Computed values

crystal & space group & method & energy separation between the two highest valence bands [eV] \\
\hline
Rb$_{2}$CeNd$_{2}$Se$_{6}$ & C2/m, monoclinic & r²SCAN+rVV10 & 0.00 \\